According to revTPSS, Ta3Mo5 [Im-3m] has a density of states within about 0.2 eV of the Fermi level of 0.508 states/eV per atom.
According to GFN1-xTB (tight binding), SiSn [Imm2] (uniaxially strained by -4.5% along [001]) has an energy relative to the unstrained cell of 8.038 meV/atom and a uniaxial stress, positive in tension of -1.883 GPa.
According to BEEF-vdW, Heusler HfPd2Sn ((001) in-plane biaxial strain of +0.8%) has a density of states within about 0.2 eV of the Fermi level of 0.409 states/eV per atom, a mean Fermi velocity of 5.132 10⁵ m/s, an energy relative to the unstrained cell of -0.343 meV/atom and a mean in-plane stress, positive in tension of -0.219 GPa.
At the PET-OMat-S (machine-learned potential) level, Rb3KH4 [Cmmm] shows a bulk modulus of 11 GPa.
At the DFT-r2SCAN level, Al2In3Ga3N8 [P3m1] shows a formation energy of -0.59 eV/atom.
At the GLLB-SC level, germanium carbide [P-6m2] ((0001) in-plane biaxial strain of -1%) shows a theoretical band gap of 0.93 eV.
According to optB88-vdW, Sr2ZnSbBi [Pmmn] (remark: doubtful: it includes the strain energy of another functional's geometry) has a formation energy of -0.89 eV/atom.
According to vdW-DF2, NiPt2Co [P4/mmm] has a theoretical band gap of 0.00 eV.
According to DFT-r2SCAN, hcp cadmium [P63/mmc] (uniaxially strained by -1.5% along [11-20]) (remark: without LO-TO splitting) has a highest zone-center phonon of 87 cm-1.
At the DFT (LDA) level, ScGaAl2N4 [Cmmm] ((100) in-plane biaxial strain of -1%) shows a theoretical band gap of 1.97 eV.
At the DFT-PBEsol level, AgBiOTe [P4/nmm] (+1.5% [001]/[110] shear strain) shows a lowest optical phonon at the zone centre (negative if imaginary) of 41.38 cm⁻¹.
According to DFT-r2SCAN, Ag2ZnSiSeS3 [P1] has a formation energy of -0.59 eV/atom.